Formula	Space group	Method	Excess enthalpy over a mechanical mixture of P4/nmm HfSb₂ and P4/nmm HfBi₂ [meV per atom]
Bi₃Hf₄Sb₅	Fmm2, orthorhombic	OFR2	2.158
Bi₇Hf₄Sb	I4̄2m, tetragonal	PBEsol	-3.662